Computed values

* Ti6ZnIn5 (Cmmm): DFT-r2SCAN heat of formation -0.26 eV per atom
* Fe9Ge2Zn (I4/mmm, no. 139): r²SCAN + SOC magnetocrystalline anisotropy coefficient 1.56 MJ/m³, E_MAE 0.16 meV per magnetic atom, magnetocrystalline anisotropy field μ₀H_A 2.1 T, magnetic hardness parameter √(K/(μ₀M_s²)) 0.76, upper limit of the energy product 674 kJ/m³, spin magnetisation 1.84 T
* Ge2TaV2Zr (P4mm, no. 99): DFT-r2SCAN electron occupation of the 4s subshell per germanium atom 1.3, barycentre of the filled part of the Ge 4s band referenced to the Fermi energy -9.67 eV, electron occupation of the 4p subshell per germanium atom 3.1, barycentre of the filled part of the Ge 4p band referenced to the Fermi energy -3.59 eV
* Mo6NiTe8 (P1, no. 1): DFT-r2SCAN heat of formation -0.28 eV per atom